Computed values

PBE0-D3(BJ) gives the gas-phase reaction Si(NHiPr)(OMe)3 → Si(NH2)(OMe)3 + propene a magnitude of the transition state's imaginary frequency of 876 cm-1, a C-H distance in the transition state (breaking bond) of 1.771 Å, a N-C distance in the transition state (breaking bond) of 1.605 Å and a N-H distance in the transition state (forming bond) of 1.117 Å.

r2SCAN-D4/SMD//B3LYP-D4 gives the cleavage of the Si–Si bond in the Si cluster model Si(SiH3)2(OH)-SiH3 by aqueous HF2⁻ (no further explicit waters, etchant at 1 mol/L, associative path) (remark: this method missed its lab check; with so few waters the separated reactants lie too high, so the etchant seems too reactive) a Gibbs energy barrier at 25 °C (largest rise from the reactants or any minimum reached first) of 64.4 kJ/mol and a log10 of the Eyring rate per bond in s⁻¹ (25 °C, 1 mol/L of etchant) of 1.5.

r2SCAN gives a H_i-H_i pair in h-boron nitride (at the measured lattice, charge 0, atom: B with 3 N at 1.45 Å, 2.3 Å from the defect) a Bader charge of B (ground state) of 2.22 e and a change in the Bader charge of B (from the perfect crystal) of 0.00 e.

a collision-limit estimate on ωB97M-V//PBE0-D3(BJ) predicts that the gas-phase reaction Mg(vinyl)2 → Mg(vinyl) + vinyl (remark: not checked against measurements) has a log10 of an upper bound on the high-pressure rate constant in s⁻¹ (200 °C) of -15.7, a log10 of an upper bound on the high-pressure rate constant in s⁻¹ (300 °C) of -9.8 and a log10 of an upper bound on the high-pressure rate constant in s⁻¹ (400 °C) of -5.6.